compound & case & method & remark & result \\
\hline
free-standing ZrO2 slab (parent phase: monoclinic P21/c, orientation: (111), cation layers: 5) & surface loading of 3 H2O for every 49 Å² of each face & r²SCAN+rVV10 & not checked against measurements & mean cation–OH bond distance for 2-fold coordinated OH at the surface 2.15 angstrom; mean Bader charge q_B of surface OH species shared by 2 metal centres -0.69 e; mean cation–H2O bond distance for 1-fold coordinated H2O at the surface 2.35 angstrom; average net charge from Bader analysis of surface H2O coordinated to 1 metal center 0.01 e \\
unsupported 8-cation-layer (011) slab cleaved from ferroelectric o-HfO2 (Pca21) & polar along c, each face carrying 1 NH3 per 37 Å² surface cell & r²SCAN+rVV10 & not checked against measurements; it may have no barrier to the lower form; only metastable & d_avg(OH–cation) for 2-fold coordination at the negative polar surface 2.19 angstrom; average Bader charge of OH coordinated to 2 cations on the negatively polarized surface -0.70 e \\
a free-standing (101) film of 5 cation layers cut from tetragonal (P42/nmc) Hf0.5Zr0.5O2 & indexed on a 3.6 × 3.6 × 5.2 Å cell, Hf and Zr in alternate planes, with 1 HCl taken up on each face per 45 Å² cell & r²SCAN+rVV10 & not checked against measurements & mean cation–OH bond distance for 2-fold coordinated OH at the surface 2.25 angstrom; mean Bader charge q_B of surface OH species shared by 2 metal centres -0.72 e \\